## C21H15ClO (space group Cc)
r²SCAN+rVV10 results
quadrupole coupling size (Cl): 67.9 MHz
highest NQR line (Cl): 34.0 MHz

## C16H14Cu2I2N4S2 (space group P21/c)
r²SCAN+rVV10 results
quadrupole coupling size (S): 35.1 MHz
highest NQR line (S): 19.6 MHz
field gradient Vzz (I): 26.8 ×10²¹ V/m²
field gradient's asymmetry (I): 0.50
quadrupole coupling size (I): 446 MHz
highest NQR line (I): 128 MHz

## V10Ge6B (space group P-31m)
r²SCAN results
quadrupole coupling size (B): 0.341 MHz
highest NQR line (B): 0.170 MHz

## K5NaO2Br2 (space group Amm2)
r²SCAN+rVV10 results
quadrupole coupling size (O): 0.837 MHz
highest NQR line (O): 0.251 MHz

## SrPdZnSb2 (strontium palladium zinc antimonide) (space group P4/nmm)
r²SCAN results
quadrupole coupling size (Pd): 72.1 MHz
highest NQR line (Pd): 21.6 MHz
field gradient Vzz (Zn): -1.21 ×10²¹ V/m²
field gradient's asymmetry (Zn): 0.00
quadrupole coupling size (Zn): 3.56 MHz
highest NQR line (Zn): 1.07 MHz

## SrCaCu2H6 (strontium calcium copper hydride) (space group C2/c)
r²SCAN results
quadrupole coupling size (Ca): 2.01 MHz
highest NQR line (Ca): 0.394 MHz
field gradient Vzz (Cu): -4.96 ×10²¹ V/m²
field gradient's asymmetry (Cu): 0.87
quadrupole coupling size (Cu): 26.4 MHz
highest NQR line (Cu): 14.8 MHz

## ScZr2B6 (scandium zirconium boride) (space group P6/mmm)
r²SCAN results
quadrupole coupling size (Zr): 17.5 MHz
highest NQR line (Zr): 5.25 MHz
field gradient Vzz (B): 0.24 ×10²¹ V/m²
field gradient's asymmetry (B): 0.41
quadrupole coupling size (B): 0.236 MHz
highest NQR line (B): 0.121 MHz

## Ti2NbCu intermetallic (space group P4/mmm)
r²SCAN results
quadrupole coupling size (Nb): 46.8 MHz
highest NQR line (Nb): 7.79 MHz
field gradient Vzz (Cu): -2.48 ×10²¹ V/m²
field gradient's asymmetry (Cu): 0.00
quadrupole coupling size (Cu): 13.2 MHz
highest NQR line (Cu): 6.61 MHz